Computed values

Calculations on W(110) with adsorbed CH$_3$CCH with RPBE//rev-vdW-DF2 (remark: the same calculation in rev-vdW-DF2 missed its lab check) yield an adsorption energy (negative if bound) of -3.52 eV and a formation energy (against CH4(g) and H2(g)) of 1.45 eV.